Simulation summary

Compound	Space group	Case	Functional	Result
Mg5Ag6Al	Immm	-	PET-MAD-S 1.6 (machine-learned potential)	ΔE_f -0.20 eV per atom
monoclinic Sn2ZrS4Se2	Cm	+2.4% strain applied along the [010] axis	CAM-B3LYP	calculated band-gap energy 3.96 eV